DFT results

r2SCAN meta-GGA run on Ca3YAlSb4 (Pnma), non-spin-polarized finished: volume per atom = 30.3 Å3/atom
r2SCAN+rVV10 run on TcClF3 (P21) finished: crystal density = 3.78 g cm⁻³, formation energy with respect to competing phases = 26 meV/atom, cohesion energy = 4.15 eV per atom
r2SCAN meta-GGA run on YGa3Ge (P21/m) finished: volume per atom = 20.6 Å3/atom
r2SCAN+rVV10 run on (011)-oriented Cs8MoAs14S4 surface (C2) (remark: perhaps lowered by a distortion) finished: surface energy = 0.20 J/m^2